DFT results

compound, symmetry, theory, remark, highest phonon wavenumber at q = 0 (without LO–TO splitting) [cm⁻¹]
diphosphorus trisulfide (P2S3), "C2, #5", r2SCAN+D4, without LO-TO splitting, 509
BaV2O6, C2/m, r2SCAN+rVV10, without LO-TO splitting, 946